DFT results

Q: What does transition-state theory on r2SCAN+rVV10 give for the etch step *GaF2 + HCl(g) → *GaF2-Cl + H (on 1 O) (HCl splitting its H-Cl bond) on fluorinated β-Ga₂O₃(010) (2.9 nm⁻² terminal F, 8.7 nm⁻² bridging F) (at a site with one Ga that starts bonded to F at 1.75, F at 1.99, O at 1.87, O at 1.87 and O at 2.05 Å, 1.37 nm² cell) (remark: not checked against measurements; the surface is metastable, as it has a lower form)?
A: The log₁₀[r(1 Torr, 250 °C)/s⁻¹] for reaction from the gas phase (r per free site) is 4.8, the log₁₀[r(1 Torr, 600 °C)/s⁻¹] for reaction from the gas phase (r per free site) is 3.8, the base-10 logarithm of the first-order rate constant in s⁻¹ for reaction of the adsorbed reactant at 25 °C is 5.1, the base-10 logarithm of the first-order rate constant in s⁻¹ for reaction of the adsorbed reactant at 250 °C is 8.3 and the base-10 logarithm of the first-order rate constant in s⁻¹ for reaction of the adsorbed reactant at 600 °C is 10.0.